Within PBE0-D3(BJ)//ωB97X-D3(BJ), the electron-induced dipolar dissociation of gaseous MoOBr$_2$ into O⁻ and MoBr$_2$⁺ (remark: not checked against measurements) is found to have a thermochemical reaction threshold ΔE(0 K) of 13.47 eV.
Within HSE06 on r2SCAN geometries, slip by 1/6[11-2] on (111) in GaSb (F-43m) (in the glide set, with 10×10²⁰ free holes per cm³) (remark: not checked against measurements; the cell has little or no gap) is found to have an unstable stacking fault energy γ$_{usf}$ with relaxation only normal to the slip plane of 854 mJ/m² and a generalized stacking fault energy (GSFE) at the end of the slip path, relaxed only normal to the fault plane of 35.5 mJ/m².
Within r2SCAN meta-GGA, a substitutional Ni dopant (NiRu) in hcp Ru (remark: the same calculation in PBEsol missed its lab check) is found to have a relaxation volume ΔV$_{rel}$ of -2.4 Å^3, a slope of the defect formation energy versus biaxial strain in the (001) plane (tensile positive) of 75 meV/% and a strain derivative of the defect formation energy under uniaxial tension along [100] of 28 meV/%.
cubic ZnSe (RTA, 300 K) was studied in PBEsol (partly with r2SCAN force constants) + Boltzmann transport (3- and 4-phonon and isotope scattering), where its Λ$_{ph}$ at 10% cumulative κ$_{ph}$ equals 13 nm, its Λ$_{ph}$ at 50% cumulative κ$_{ph}$ equals 180 nm and its Λ$_{ph}$ at 90% cumulative κ$_{ph}$ equals 1500 nm.
A Zn atom (bonded to 5 O; 3.60 Å from the defect) at interstitial H (charge -1; as a hydroxyl; nearest metals Zn at 2.2 Å, In at 2.6 Å, Zn at 2.9 Å, In at 3.1 Å and In at 3.1 Å) in amorphous In-Zn mixed oxide with a molar In-to-Zn ratio of 2:1 was studied in LAK on r2SCAN geometries (remark: such values missed their lab check; a learned potential made the glass; the structure isn't a minimum in HSE06; it may ionize in a larger cell; metals trap two of the electrons, and in HSE06 such forms are almost never as stable as charge +1; includes a lasting rearrangement of the glass), where its ⁶⁷Zn quadrupole coupling constant (C_Q) equals 12.8 MHz.
ring-closed CH$_2$CH$_2$CH$_2$CH$_2$CH$_2$ adsorbed on the aluminum-terminated (110) face of Al$_3$Ti was studied in rev-vdW-DF2, where its longest C–C bond in the adsorbed species equals 1.55 angstrom.
Within HSE06-D3(BJ) on r2SCAN+rVV10 geometries, 6L-WSe$_2$ in the AbA–BcB–CaC–AbA–BcB–CaC stacking configuration (stacking order: bottom → top, anions: uppercase) (remark: not checked against measurements) is found to have an electrostatic potential offset between vacuum plateaus (top minus bottom) of -230.7 mV and an out-of-plane dipole moment per unit area P_2D (positive upward) of -2.043 pC/m.
Within HISS, the hydrogen interstitial (H_i) in the vicinity of the monolayer MoS$_2$/a-HfO$_2$ interface (charge-dependent bonding (+1: 1 Hf + 1 O, -1: 2 Hf), 4.3 Å within a-HfO$_2$ from interface 1) (remark: one site in one model; a metastable level in HSE06; its depth differs with its charge; the same calculation in HSE06 missed its lab check) is found to have a Fermi level at the 0/-1 charge-state crossover, relative to the monolayer MoS$_2$ VBM of 0.84 eV.
tin-doped Si$_3$Ge (P-4m2) containing 7.5×10²⁰ cm⁻³ of substitutional Sn_Si (2.08% of that sublattice) (ordered alloy, periodic array of neutral dopants, site beside 2 Si and 2 Ge, at the undoped r2SCAN lattice, site symmetry mm2, no spin-orbit coupling) was studied in TASK on r2SCAN geometries (remark: not checked against measurements; another form is close in energy, and other methods may prefer it), where its host-band free-carrier count per dopant equals 0.00.
An In atom (bonded to 5 O; 3.82 Å from the defect) at interstitial H (charge +1; as a hydroxyl; nearest metals In at 2.5 Å, In at 2.7 Å, In at 2.7 Å, Ga at 2.7 Å and Ga at 2.8 Å) in amorphous InGaZnO4 was studied in HSE06 on r2SCAN geometries (remark: such values missed their lab check, which had only other elements; a learned potential made the glass), where its ¹¹⁵In NQCC (C_Q) equals 259 MHz.
An Au atom occupying a Hf lattice site (AuHf) in monoclinic HfO$_2$ (total magnetic moment 0 μB for q = -3 and 1 μB for q = -4) was studied in HSE06 hybrid DFT (remark: it has rearranged away from the named sites; one charge is never the lowest (negative U); the host also self-traps holes; such energies were too low in their lab check), where its vertical emission energy for radiative hole capture at charge state -4 equals 3.54 eV.
Within LAK on r2SCAN geometries, an In atom (bonded to 5 O at 2.11 to 2.27 Å) in amorphous In-Zn oxide (In:Zn = 1:3) (defect-free, quenched sample 4) (remark: such values missed their lab check, which had only other elements; a learned potential made the glass) is found to have a ¹¹⁵In NQCC (C_Q) of 244 MHz.